When C22H24S2 (P-1, No. 2) is calculated with r²SCAN (remark: doubtful), the electron effective mass is 4.44 m₀.

When MgZn2Se2Te (P3m1, No. 156) is calculated with PBEsol, the electron effective mass is 0.10 m₀.

We ran PBEsol on gadolinium niobate (C2/c, No. 15) (-2% uniaxial deformation along [010]) (remark: doubtful) and found that its electron effective mass is 2.69 m₀.

When MgBH5 (C2/c, No. 15) is calculated with HSE06, the electron effective mass is 0.61 m₀.

When Ca8Te3SeH8 (C2/m) is calculated with r²SCAN (remark: doubtful), the electron effective mass is 0.44 m₀.

We ran PBEsol on SrPdO3 (P63/mmc) and found that its electron effective mass is 0.92 m₀.

We ran rev-vdW-DF2 on W2S3Se (Cm) (+2.4% biaxial strain in the (100) plane, other dimensions held) (remark: doubtful) and found that its electron effective mass is 0.46 m₀.

When Na3NbSe2Te2 (Fmm2) is calculated with optB88-vdW, the electron effective mass is 0.77 m₀.

We ran r²SCAN+rVV10 on Ge2S3 (Pnma, No. 62) (remark: doubtful) and found that its electron effective mass is 0.70 m₀.

When Ag2SbOF5 (Imm2) is calculated with r²SCAN, the electron effective mass is 0.53 m₀.

When C12H4F4Cl2Se2 (P-1, No. 2) is calculated with HSE06+D3 (remark: doubtful), the electron effective mass is 3.58 m₀.

We ran PBEsol on Sr3Ca5Ni2S12 (R32, No. 155) ((11-20) biaxial strain, ε_∥ = -2.4%, ε_⊥ = 0) (remark: doubtful: the gap is so narrow that the bands may be inverted) and found that its electron effective mass is 0.55 m₀.

When Ge2H4O2SSe (Pc, No. 7) is calculated with r²SCAN+D3(BJ)-ATM, the electron effective mass is 0.69 m₀.

We ran rVV10 on C4Se6 (P2_1/c, No. 14) (remark: doubtful) and found that its electron effective mass is 1.37 m₀.

When Na4In4As3P (P1, No. 1) is calculated with r²SCAN (remark: doubtful), the electron effective mass is 0.13 m₀.

When In3GaAl2P6 (C222) is calculated with PBEsol, the electron effective mass is 0.14 m₀.

We ran TASK on BaSrSbBr (R3m, No. 160) and found that its electron effective mass is 0.46 m₀.

We ran BEEF-vdW on SnZnTe2 (P3m1, No. 156) and found that its electron effective mass is 0.12 m₀.

We ran rev-vdW-DF2 on C6Br6 (P21/c) and found that its electron effective mass is 0.84 m₀.

When ScBi3Se4Te2 (Cm, No. 8) is calculated with r²SCAN+D3(BJ), the electron effective mass is 0.29 m₀.

We ran r²SCAN on Cu4InGaAl2S8 (Amm2, No. 38) and found that its electron effective mass is 0.22 m₀.

When C10H2Br2O2S2 (C2/c, No. 15) is calculated with r²SCAN+rVV10, the electron effective mass is 3.75 m₀.

We ran PBEsol on Cd2GeSiN4 (I-42m, No. 121) (+1.5% (001) biaxial strain) and found that its electron effective mass is 0.13 m₀.

When fcc argon (Fm-3m, No. 225) is calculated with mTASK, the electron effective mass is 0.58 m₀. In experiments on it, the electron mass is 0.45 m_e (solid, from Wannier series of CH3I impurity, impurity exciton spectra).

When beryllium selenide (P6_3/mmc, No. 194) (at 2 GPa) is calculated with HISS, the electron effective mass is 0.36 m₀.

We ran BEEF-vdW on AgHgPS4 (I-4, No. 82) (using the NaHgPS4 cell parameters) and found that its electron effective mass is 0.23 m₀.

When C6H5NO3 (P21/m) is calculated with LDA, the electron effective mass is 2.65 m₀.

When Sr2SH2 (I4/mmm, No. 139) is calculated with PBEsol, the electron effective mass is 0.45 m₀.

When La3CuZrS7 (P6_3, No. 173) ((10-10) biaxial strain, ε_∥ = +2.4%, ε_⊥ = 0) is calculated with PBEsol, the electron effective mass is 0.91 m₀.

We ran r²SCAN+D3(BJ) on CClN (Pmmn) (at 1.5 GPa) and found that its electron effective mass is 0.83 m₀.

When PbZrO3 (P21/m) (+2.4% uniaxial strain along [010], other dimensions held) is calculated with PBEsol, the electron effective mass is 0.64 m₀.

We ran HSE06+D3 on C2H6Zn (P2_1/c, No. 14) (at 1 GPa) and found that its electron effective mass is 1.01 m₀.